Simulation summary

crystal	symmetry	system	functional	remark	result
corundum (Al₂O₃)	-	nitrogen substitutional on oxygen (N(O)), charge +5, N relaxed off the site, like an interstitial beside a vacancy, no free-carrier scattering, 1e20 defects/cm³	r2SCAN + T-matrix and Boltzmann transport	this method missed its lab check on dopants that give free carriers; the defect's scattering is probably a little low	mode-averaged phonon-defect scattering rate at ν = 2 THz 3.4 ns⁻¹; mode-averaged phonon-defect scattering rate at ν = 3 THz 18 ns⁻¹; mode-averaged phonon-defect scattering rate at ν = 4 THz 76 ns⁻¹; mode-averaged phonon-defect scattering rate at ν = 6 THz 370 ns⁻¹; mode-averaged phonon-defect scattering rate at ν = 8 THz 350 ns⁻¹; mode-averaged phonon-defect scattering rate at ν = 12 THz 330 ns⁻¹
3C-SiC	-	hafnium substitutional on carbon (Hf(C)), neutral, Hf relaxed off the site, like an interstitial beside a vacancy, 1e20 defects/cm³	HSE06 (partly with r2SCAN force constants) + T-matrix and Boltzmann transport	the same calculation in r2SCAN missed its lab check; from a small supercell, whose images affect the defect strongly	mode-averaged phonon-defect scattering rate at ν = 2 THz 6.8 ns⁻¹; mode-averaged phonon-defect scattering rate at ν = 3 THz 550 ns⁻¹; mode-averaged phonon-defect scattering rate at ν = 4 THz 190 ns⁻¹; mode-averaged phonon-defect scattering rate at ν = 6 THz 120 ns⁻¹; mode-averaged phonon-defect scattering rate at ν = 8 THz 250 ns⁻¹; mode-averaged phonon-defect scattering rate at ν = 12 THz 190 ns⁻¹
beta-Ga2O3	C2/m	Sb on Ga's site, octahedral Ga site, charge +2, no free-carrier scattering, 1e20 defects/cm³	PBEsol (partly with r2SCAN force constants) + T-matrix and Boltzmann transport	the same calculation in r2SCAN missed its lab check on dopants that give free carriers; the defect's scattering is probably a little low	mode-averaged phonon-defect scattering rate at ν = 1.5 THz 1.1 ns⁻¹; mode-averaged phonon-defect scattering rate at ν = 2 THz 5.8 ns⁻¹; mode-averaged phonon-defect scattering rate at ν = 3 THz 31 ns⁻¹; mode-averaged phonon-defect scattering rate at ν = 4 THz 54 ns⁻¹; mode-averaged phonon-defect scattering rate at ν = 6 THz 55 ns⁻¹
zinc-blende GeSi	F-43m	interstitial Mg, ordered model, charge +2, no free-carrier scattering, 1e20 defects/cm³	HSE06 (partly with r2SCAN force constants) + T-matrix and Boltzmann transport	the same calculation in r2SCAN missed its lab check on dopants that give free carriers; the real, disordered material conducts heat much less well	mode-averaged phonon-defect scattering rate at ν = 0.5 THz 0.0025 ns⁻¹; mode-averaged phonon-defect scattering rate at ν = 1 THz 0.049 ns⁻¹; mode-averaged phonon-defect scattering rate at ν = 1.5 THz 0.34 ns⁻¹; mode-averaged phonon-defect scattering rate at ν = 2 THz 1.7 ns⁻¹; mode-averaged phonon-defect scattering rate at ν = 3 THz 28 ns⁻¹; mode-averaged phonon-defect scattering rate at ν = 4 THz 56 ns⁻¹
C	Fd3̄m, No. 227	cobalt at an interstitial site (Coᵢ), charge -1, no free-carrier scattering, 1e20 defects/cm³	PBEsol (partly with r2SCAN force constants) + T-matrix and Boltzmann transport	the same calculation in r2SCAN missed its lab check on dopants that give free carriers; from a small supercell, whose images affect the defect strongly	mode-averaged phonon-defect scattering rate at ν = 4 THz 16 ns⁻¹; mode-averaged phonon-defect scattering rate at ν = 6 THz 1100 ns⁻¹; mode-averaged phonon-defect scattering rate at ν = 8 THz 100 ns⁻¹; mode-averaged phonon-defect scattering rate at ν = 12 THz 140 ns⁻¹; mode-averaged phonon-defect scattering rate at ν = 16 THz 220 ns⁻¹; mode-averaged phonon-defect scattering rate at ν = 24 THz 200 ns⁻¹
diamond cubic Si	Fd3̄m, No. 227	iron at an interstitial site (Feᵢ), neutral, 2 unpaired electrons, 1e20 defects/cm³	r2SCAN + T-matrix and Boltzmann transport	this method missed its lab check; leaves out scattering by the defect's spin or reorientation	mode-averaged phonon-defect scattering rate at ν = 1 THz 0.12 ns⁻¹; mode-averaged phonon-defect scattering rate at ν = 1.5 THz 0.70 ns⁻¹; mode-averaged phonon-defect scattering rate at ν = 2 THz 2.9 ns⁻¹; mode-averaged phonon-defect scattering rate at ν = 3 THz 38 ns⁻¹; mode-averaged phonon-defect scattering rate at ν = 4 THz 86 ns⁻¹; mode-averaged phonon-defect scattering rate at ν = 6 THz 100 ns⁻¹
bixbyite In₂O₃	-	platinum substitutional on indium (Pt(In)), S6-symmetric In site, charge +1, no free-carrier scattering, 1e20 defects/cm³	HSE06 (partly with r2SCAN force constants) + T-matrix and Boltzmann transport	the same calculation in r2SCAN missed its lab check on dopants that give free carriers; the defect's scattering is probably a little low	mode-averaged phonon-defect scattering rate at ν = 0.5 THz 0.023 ns⁻¹; mode-averaged phonon-defect scattering rate at ν = 1 THz 0.32 ns⁻¹; mode-averaged phonon-defect scattering rate at ν = 1.5 THz 1.5 ns⁻¹; mode-averaged phonon-defect scattering rate at ν = 2 THz 4.3 ns⁻¹; mode-averaged phonon-defect scattering rate at ν = 3 THz 17 ns⁻¹; mode-averaged phonon-defect scattering rate at ν = 4 THz 32 ns⁻¹
rutile tin dioxide	P4_2/mnm, tetragonal	Er substitutional on Sn, charge -1, no free-carrier scattering, 1e20 defects/cm³	PBEsol (partly with r2SCAN force constants) + T-matrix and Boltzmann transport	the same calculation in r2SCAN missed its lab check on dopants that give free carriers; the defect's scattering is probably a little low	mode-averaged phonon-defect scattering rate at ν = 1.5 THz 3.2 ns⁻¹; mode-averaged phonon-defect scattering rate at ν = 2 THz 86 ns⁻¹; mode-averaged phonon-defect scattering rate at ν = 3 THz 47 ns⁻¹; mode-averaged phonon-defect scattering rate at ν = 4 THz 39 ns⁻¹; mode-averaged phonon-defect scattering rate at ν = 6 THz 65 ns⁻¹; mode-averaged phonon-defect scattering rate at ν = 8 THz 44 ns⁻¹
zinc-blende AlAs	F4̄3m, No. 216	ruthenium substitutional on aluminum (Ru(Al)), charge +1, no free-carrier scattering, 1e20 defects/cm³	r2SCAN + T-matrix and Boltzmann transport	this method missed its lab check on dopants that give free carriers; the defect's scattering is probably a little low	mode-averaged phonon-defect scattering rate at ν = 0.5 THz 0.018 ns⁻¹; mode-averaged phonon-defect scattering rate at ν = 1 THz 0.30 ns⁻¹; mode-averaged phonon-defect scattering rate at ν = 1.5 THz 2.1 ns⁻¹; mode-averaged phonon-defect scattering rate at ν = 2 THz 15 ns⁻¹; mode-averaged phonon-defect scattering rate at ν = 3 THz 45 ns⁻¹; mode-averaged phonon-defect scattering rate at ν = 4 THz 41 ns⁻¹
cubic BN	-	phosphorus substitutional on boron (P(B)), charge +1, 1 unpaired electron, no free-carrier scattering, 1e20 defects/cm³	r2SCAN + T-matrix and Boltzmann transport	this method missed its lab check on dopants that give free carriers; the defect's scattering is probably a little low; leaves out scattering by the defect's spin or reorientation	mode-averaged phonon-defect scattering rate at ν = 3 THz 0.11 ns⁻¹; mode-averaged phonon-defect scattering rate at ν = 4 THz 0.36 ns⁻¹; mode-averaged phonon-defect scattering rate at ν = 6 THz 2.2 ns⁻¹; mode-averaged phonon-defect scattering rate at ν = 8 THz 9.9 ns⁻¹; mode-averaged phonon-defect scattering rate at ν = 12 THz 170 ns⁻¹; mode-averaged phonon-defect scattering rate at ν = 16 THz 130 ns⁻¹
zinc-blende BP	F-43m	As on B's site, charge +1, 1 unpaired electron, no free-carrier scattering, 1e20 defects/cm³	PBEsol (partly with r2SCAN force constants) + T-matrix and Boltzmann transport	the same calculation in r2SCAN missed its lab check on dopants that give free carriers; leaves out scattering by the defect's spin or reorientation; from a small supercell, whose images affect the defect strongly	mode-averaged phonon-defect scattering rate at ν = 1.5 THz 0.32 ns⁻¹; mode-averaged phonon-defect scattering rate at ν = 2 THz 1.3 ns⁻¹; mode-averaged phonon-defect scattering rate at ν = 3 THz 23 ns⁻¹; mode-averaged phonon-defect scattering rate at ν = 4 THz 540 ns⁻¹; mode-averaged phonon-defect scattering rate at ν = 6 THz 71 ns⁻¹; mode-averaged phonon-defect scattering rate at ν = 8 THz 98 ns⁻¹
monoclinic HfO₂	-	silicon substitutional on hafnium (Si(Hf)), charge -2, no free-carrier scattering, 1e20 defects/cm³	HSE06 (partly with r2SCAN force constants) + T-matrix and Boltzmann transport	the same calculation in r2SCAN missed its lab check on dopants that give free carriers; the defect's scattering is probably a little low; the host's anharmonic force constants fit less well than usual	mode-averaged phonon-defect scattering rate at ν = 1.5 THz 4.9 ns⁻¹; mode-averaged phonon-defect scattering rate at ν = 2 THz 16 ns⁻¹; mode-averaged phonon-defect scattering rate at ν = 3 THz 55 ns⁻¹; mode-averaged phonon-defect scattering rate at ν = 4 THz 80 ns⁻¹; mode-averaged phonon-defect scattering rate at ν = 6 THz 94 ns⁻¹; mode-averaged phonon-defect scattering rate at ν = 8 THz 120 ns⁻¹